Simulation summary

DD-PBE0 on HSE06 geometries predicts that germanium on the aluminum site paired with nitrogen on the oxygen site in sapphire (aluminum(III) oxide) (charge -1, spin 1/2, about C1 symmetry, nucleus: O with 3 Al at 1.82 to 1.98 Å and 1 Ge at 1.98 Å, 1.98 Å from the atom with the most spin, mean of 2 alike) (remark: this charge is never the stable one) has an isotropic ¹⁷O hyperfine coupling a of -135 MHz, an axial ¹⁷O hyperfine coupling b (A∥ = a + 2b) of -16.8 MHz, a quadrupole coupling eQVzz/h of ¹⁷O of 2.21 MHz and a net spin on the atom (in its Voronoi cell) of 0.104 electrons. r2SCAN gives a Ga atom (bonded to 4 O; 3.14 Å from the defect) at an O vacancy with one H 2.2 Å away (charge -1; as H on metal; the missing O was bonded to 2 Ga and 1 Zn; the metals nearest to the vacant site are Ga at 1.6 Å, Ga at 1.7 Å, Zn at 2.4 Å, Ga at 3.0 Å and Ga at 3.1 Å) in a-Ga-Zn-O (cation ratio Ga:Zn = 5:1) (remark: such values missed their lab check; a learned potential made the glass; metals trap two of the electrons) a quadrupole coupling C_Q of ⁷¹Ga of -12.6 MHz and a field-gradient asymmetry η of 0.77. r2SCAN gives a Ga atom (bonded to 5 O; 3.81 Å from the defect) at an O vacancy holding two H (charge +2; as one H on metal and a hydroxyl; the missing O was bonded to 2 Ga and 2 Zn; nearest metals Zn at 1.5 Å, Ga at 1.9 Å, Zn at 2.2 Å, Ga at 2.3 Å and Ga at 3.3 Å) in amorphous phase of In-Ga-Zn-O with 1:3:2 cation stoichiometry (remark: not checked against measurements; a learned potential made the glass; without the cell's charged background, about 0.2 eV higher per unit of positive charge; with the core hole its sign may differ) an initial-state Ga 1s binding-energy shift (relative to its element's mean in the defect-free film) of 0.42 eV and an initial-state Ga 1s binding-energy shift (relative to the same atom without the defect) of 0.41 eV. r2SCAN gives tin on the zinc site in ZnTe (zinc telluride) (μ_tot(q = +1) = 1 μB, μ_tot(q = 0) = 0 μB) (remark: such energies were too low in their lab check) a vertical emission energy if radiative (electron capture at charge +1) of 0.76 eV, a vertical photoionization energy (electron release from charge 0) of 1.24 eV, a vertical emission energy if radiative (hole capture at charge 0) of 0.56 eV and a vertical photoionization energy (hole release from charge +1) of 1.04 eV. PBEsol ΔSCF on HSE06 geometries predicts that an O atom (bonded to 3 Hf at 2.04 to 2.13 Å; 2.7 Å from the defect's centre; 1.7 Å into the amorphous HfO2 from the interface) at an O vacancy with added H (charge +3; 2.7 Å into the amorphous HfO2 from the interface) in a stack of amorphous HfO2 on amorphous InGaZnO4 (remark: atoms' shifts narrowly missed their lab check; one small model of the interface; includes a wider rearrangement of the stack; atoms move off their sites; the passivant doesn't stay bonded at the defect) has a core-level O 1s binding-energy shift (relative to the mean line inside the amorphous HfO2 without the defect) of 0.75 eV, an initial-state part of the O 1s shift (relative to the mean line inside the amorphous HfO2 without the defect) of 0.72 eV and a final-state (screening) part of the O 1s shift (relative to the mean line inside the amorphous HfO2 without the defect) of 0.03 eV. rev-vdW-DF2 gives the surface reaction C2H2* → CHC* + H* over ZrSi2(021), Si-terminated, axes c < a < b (remark: not checked against measurements) a reaction energy (each species adsorbed separately) of 0.20 eV. HISS predicts that a C dangling bond (backed by three Si) with added SH near the interface of Al2O3 on 4H-SiC(0001) (1.1 Å from the Al2O3/4H-SiC(000-1) C-face interface (interface 2), on the 4H-SiC side) (remark: one site in one model; shallow levels aren't counted; a lower structure may be missing; the passivant also bonds to other atoms; the passivant doesn't stay bonded at the defect; the defect moves or rebonds away from this site; a nearby site is lower; a lower state of another sort isn't counted; its depth differs with its charge) has a stable charge with the Fermi level at the VBM of 4H-SiC of 0.00 e and a stable charge with the Fermi level at the CBM of 4H-SiC of -2 e. r²SCAN+rVV10 predicts that the band of the skeletal bend at C bonded to O and Ru (mixed with the skeletal bend at Ru bonded to six C and N; 2 modes per cell) at the reacting site after the step Ru(dmbd)(CO)3 → Ru(dmbd)(CO)2* + CO (dmbd = 2,3-dimethylbutadiene) on β-Si3N4(0001) with 6.0 NH2/nm² and 6.0 NH/nm² (1.5 nm² supercell) (remark: the product may have lower forms; less sure, as it couples to atoms that were held) has a share of the named motion in the band of 24 %. B2GP-PLYP-D3(BJ)//ωB97X-D3(BJ) predicts that gaseous CoFCl(tmeda) (name: chlorofluoro(tetramethylethylenediamine)cobalt) (remark: not checked against measurements) has a vertical ionization energy of 8.04 eV and an adiabatic ionization energy of 7.70 eV. rev-vdW-DF2 gives HCl adsorbed on a silicon-terminated NiSi2(111) slab precovered with 15.6 nickel atoms per nm² (1.15 nm² surface supercell) (remark: this method missed its lab check on clean surfaces; it binds differently on the clean surface) a change in adsorption energy from the clean surface (positive if weaker) of -0.21 eV. r2SCAN gives the Si-F pair (Si on Mo's site and F off-centre on a vacant Mo site) in Mo (molybdenum) (space group Im-3m) (supercell size: 108 sites) a Si-F distance (in the most stable configuration found) of 2.65 Å. HSE06 on r²SCAN geometries predicts that an O atom (neighbours Ga at 1.89 Å (which has 3 O), Zn at 1.94 Å (4 O), Zn at 2.08 Å (4 O), Zn at 2.18 Å (4 O); 3.07 Å from the defect) at an O vacancy holding one H (charge 0; as H on metal; the missing O was bonded to 2 Ga and 1 Zn; nearest metals Ga at 1.8 Å, Ga at 1.8 Å, Zn at 1.9 Å, Zn at 3.3 Å and Zn at 3.4 Å) in a-Ga-Zn-O (cation ratio Ga:Zn = 1:5) (remark: not checked against measurements; a learned potential made the glass; it may ionize in a larger cell; this form is never the stable one in HSE06) has an isotropic ¹⁷O hyperfine coupling of -62.5 MHz, a principal ¹⁷O hyperfine value (smallest in size) of -51.0 MHz, a principal ¹⁷O hyperfine value (middle in size) of -51.8 MHz and a principal ¹⁷O hyperfine value (largest in size) of -84.7 MHz. r2SCAN gives a Ga atom (bonded to 4 O; 3.14 Å from the defect) at an O vacancy (charge +2; the missing O was bonded to 3 Ga; nearest metals Ga at 2.0 Å, Ga at 2.2 Å, Ga at 2.6 Å, Ga at 3.1 Å and Ga at 3.4 Å) in Ga2O3 in the amorphous phase (remark: not checked against measurements; a learned potential made the glass; without the cell's charged background, about 0.2 eV higher per unit of positive charge; with the core hole its sign may differ) an initial-state Ga 1s binding-energy shift (relative to its element's mean in the defect-free film) of 0.41 eV and an initial-state Ga 1s binding-energy shift (relative to the same atom without the defect) of 0.17 eV. r²SCAN+rVV10 gives a shorted ferroelectric capacitor with P4mm KNbO3(001) meeting the terminal Ni plane of NiAl(001) at both interfaces (16 cation planes thick, ending in NbO2 below and KO above, CsCl-type NiAl strained to fit the film, abrupt single-domain model, polarized toward the top interface, reached by spontaneous reversal from the opposite polarity, at the interface that the polarization points away from) (remark: not checked against measurements) a distance from the film's outermost cations to the electrode's first plane of 2.01 Å, a buckling of the electrode's first plane of 0.00 Å, a Bader charge of the nearer half of the electrode of 1.12 e/nm², a mean Bader charge of the film's outermost O of -1.20 e and a greatest height of the film's O beyond its outermost cations of 0.10 Å. G0W0@ωB97X-D3(BJ)//ωB97X-D3(BJ) gives gaseous Zr(NH2)2(NMe2) (name: diamido(dimethylamido)zirconium) (remark: not checked against measurements) a binding energy of occupied level 13 (counted from the highest, with levels of like energy grouped) of 15.8 eV, a binding energy of occupied level 14 (counted from the highest, with levels of like energy grouped) of 15.8 eV, a binding energy of occupied level 15 (counted from the highest, with levels of like energy grouped) of 19.8 eV, a binding energy of occupied level 16 (counted from the highest, with levels of like energy grouped) of 22.9 eV, a binding energy of occupied level 17 (counted from the highest, with levels of like energy grouped) of 25.3 eV and a binding energy of occupied level 18 (counted from the highest, with levels of like energy grouped) of 27.0 eV. PBEsol on r²SCAN geometries predicts that Rh on N's site in WN (space group Pm-3m) (remark: not checked against measurements) has a solution energy (against bulk Rh and N2) of 3.82 eV.